With PBEsol+DMFT, we obtain for Pt2PdSe6 in P-31m a calculated band-gap energy of 0.00 eV.
Calculations on a nanosheet of rhombohedral SrGe2As2 in #166 (N = 3 layers) with rev-vdW-DF2 yield a calculated band-gap energy of 0.00 eV.
With GW (G0W0@r2SCAN), we obtain for monoclinic MgCdZn2TeSe3 in #6 a calculated band-gap energy of 1.49 eV.
With WC, we obtain for orthorhombic In4PAsSb2 in #38 a calculated band-gap energy of 0.00 eV.
Calculations on the (100) face of tetragonal Li2BaAs2 in #139 (6.7 Å slab) with HSE03 yield a calculated band-gap energy of 0.42 eV.
Experiment gives V (Im-3m) a band gap of 0 eV (a metal, no gap). Calculations on cubic vanadium metal in #229 with HSE12 yield a calculated band-gap energy of 0.00 eV.
Calculations on the (010) face of monoclinic Sc2AlNbO7 in #8 (8.9 Å slab) with r2SCAN+rVV10 yield a calculated band-gap energy of 4.21 eV.
Calculations on SrMo4W2S8 in P-1 with DFT (PBEsol) yield a calculated band-gap energy of 0.00 eV.